First-principles data

1. Hf2Zn2Sn (Cmmm): DFT (r2SCAN) mean atomic volume 18.3 A^3/atom
2. Cu3Nb(PO4)4 (Pm): DFT (r2SCAN) per-atom electron population of the occupied O(2p) states 5.0, DOS-weighted average of E − E_F over occupied O 2p states -4.07 eV